Calculated properties

Within r²SCAN, Sc4Fe2In5 [P2/m, #10] is found to have an unscreened plasma frequency of 3.56 eV, a root-mean-square Fermi velocity of 3.99 ×10⁵ m/s, a figure of merit ρ_0λ of 18.1 ×10⁻¹⁶ Ω m², a plasma frequency along the direction where it is lowest of 2.75 eV, a largest principal value of ω_p of 4.58 eV and a ρ_0λ along the best axis of 12.0 ×10⁻¹⁶ Ω m².

Sr2PtCu3Sb4 [P-4m2, #115] was studied in r²SCAN, where its unscreened plasma frequency equals 4.24 eV, its root-mean-square Fermi velocity equals 6.35 ×10⁵ m/s, its figure of merit ρ_0λ equals 19.4 ×10⁻¹⁶ Ω m², its plasma frequency along the direction where it is lowest equals 3.07 eV, its largest principal value of ω_p equals 4.72 eV and its ρ_0λ along the best axis equals 16.1 ×10⁻¹⁶ Ω m².